DFT results

Pd<sub>3</sub>Pt<sub>5</sub> in I4/mmm | PBEsol (remark: doubtful) | mixing enthalpy (reference states: Pt and Pd, both in space group Fm-3m): -30.55 meV per atom
L12 Pd3Pt in Pm-3m | PBEsol | mixing enthalpy (reference states: Pt and Pd, both in space group Fm-3m): -14.82 meV per atom